Calculated properties

Q: What does DFT-r2SCAN give for interstitial H in amorphous In-Si-Zn oxide (In:Si:Zn = 3:1:2) (mean over O sites bonded to 3 In + 1 Zn) (remark: a learned potential made the glass; not checked against measurements)?
A: The ΔE vs the average O site for the +1 charge state is -0.10 eV.